Calculated properties

cubic gallium(III) antimonide, beryllium atom occupying a gallium lattice site (BeGa)
functional: r²SCAN+rVV10
Bader charge of the Be atom (defect charge -1): 1.47 e

cubic InAl3As4 (P-43m), hafnium atom occupying an indium lattice site (HfIn), ordered phase of the alloy
functional: DD-RSH-CAM
remark: this method missed its lab check on levels
zero phonon line (hole capture at charge 0): 1.73 eV
relaxation energy (hole capture at charge 0): 0.10 eV
emission peak if radiative (hole capture at charge 0): 1.63 eV
emission width at 300 K (hole capture at charge 0): 0.17 eV

metal-ferroelectric-metal stack of (001)-oriented P4mm PbTiO3 and Rh(001) electrodes at zero bias, TiO2-terminated bottom, PbO-terminated top, 16 cation monolayers, fcc Rh electrodes strained to match the film, abrupt single-domain supercell
functional: PBEsol on r²SCAN+rVV10 geometries
remark: not checked against measurements; carriers spilled into the film in r2SCAN+rVV10, so barriers and fields reflect a pinned band edge, not the interface
difference between the polarities in the two interfaces' mean electron barrier (polarized up minus down): 0.53 eV

Ge(100)-(2×1) bearing one H and one SH per dimer, with the SH groups lined up along one side of the row, etch step (*Ge)2(*GeH)Ge(SH) + H2O(g) → (*Ge)2Ge(OH)(SH) + *GeH2 (H2O breaking the Ge-Ge dimer bond), site Ge, bonds at the start: S 2.26 Å, Ge 2.45 Å, Ge 2.46 Å, Ge 2.50 Å, 1.28 nm² cell
functional: transition-state theory on ωB97M-V//r²SCAN+rVV10
remark: r2SCAN+rVV10 missed its lab check on barriers
log10 of the rate of crossing the barrier in s⁻¹ (from the gas at 1 Torr, per free site, 25 °C): -15.8
log10 of the rate of crossing the barrier in s⁻¹ (from the gas at 1 Torr, per free site, 250 °C): -8.2
log10 of the rate of crossing the barrier in s⁻¹ (from the gas at 1 Torr, per free site, 600 °C): -4.1
log10 of the rate constant of crossing the barrier in s⁻¹ (from the adsorbed state, 25 °C): -11.0
log10 of the rate constant of crossing the barrier in s⁻¹ (from the adsorbed state, 250 °C): -1.3
log10 of the rate constant of crossing the barrier in s⁻¹ (from the adsorbed state, 600 °C): 3.8

non-crystalline SiO2 with 2.1 O–Si(CH3)3 and 2.1 OH per nm², one impact of a neutral 25 eV Ar atom, normal incidence, impact parameter 1.65 Å to H (1.5 Å above the top) and 0.92 Å to O (1.2 Å below the top), slab at 0 K
functional: r²SCAN molecular dynamics
remark: the total energy wasn't well conserved; one trajectory, not a mean; a learned potential made the glass
greatest recoil energy of any of the slab's O atoms: 6.67 eV
greatest recoil energy of any of the slab's Si atoms: 2.39 eV
greatest recoil energy of any of the slab's H atoms: 1.14 eV
greatest recoil energy of any of the slab's C atoms: 1.95 eV

gaseous Zn(allyl)Me, name: (allyl)(methyl)zinc
functional: binary-encounter-Bethe (BEB) theory on G0W0 levels//ωB97X-D3(BJ)
remark: not checked against measurements
electron-impact ionization rate coefficient (Maxwellian electrons, kT = 2 eV): 5e-16 m³/s
electron-impact ionization rate coefficient (Maxwellian electrons, kT = 3 eV): 3.6e-15 m³/s
electron-impact ionization rate coefficient (Maxwellian electrons, kT = 5 eV): 2.1e-14 m³/s
electron-impact ionization rate coefficient (Maxwellian electrons, kT = 10 eV): 1e-13 m³/s

H2O2/HF-mediated oxidation of the Si-Si bond of SiH(OSiH3)2-SiH3 (cluster model for native silicon oxide) in water, one-step oxidation by 1 molar preassociated etchant with 3 added explicit waters
functional: ωB97M-V/SMD//B3LYP-D4
remark: this method missed its lab check
electronic energy of the reactant complex relative to the separated reactants: -22.8 kJ/mol
electronic energy of the transition state relative to the separated reactants (2 Si-O bonds form, Si-Si breaks, O-O breaks and 4 H transfers): 48.4 kJ/mol
electronic energy of the product complex relative to the separated reactants: -590.2 kJ/mol

antipolar orthorhombic (Pbca) HfO2 with Ti on 12.5% of the cation sites, clamped to the polar phase's (111) plane at +2% biaxial strain, in its own lowest orientation, one quasi-random Hf28Ti4O64 cell
functional: r²SCAN+rVV10
remark: not checked against measurements
shortest edge of the pseudocubic cell: 5.001 Å
middle edge of the pseudocubic cell: 5.057 Å
longest edge of the pseudocubic cell: 5.240 Å